The reaction Mo(cht)(CO)3 → Mo(cht)(CO)2* + CO* (Mo(cht)(CO)3 = tricarbonyl(cycloheptatriene)molybdenum) at a full inhibitor layer of trimethoxy(propyl)silane (bound by Si(nPr)(OMe)3 → SiC5H13O2* + CH3O*; 1.7 per nm²) on bare TiN(100) (1.78 nm² cell) was studied in r2SCAN+rVV10 (remark: not checked against measurements; the top may be a constrained point on the way into the layer), where its energy of the transition state with respect to the separated reactants equals 0.47 eV, its activation energy E_a referenced to the adsorbed state equals 1.55 eV and its ΔE‡ shift of the TS level by the inhibitor (inhibited − uninhibited, best site on each) equals 1.53 eV.